Simulation summary

## germanium difluoride (P212121, no. 19)
rev-vdW-DF2 results
E − E(Pnma): -12.85 meV/atom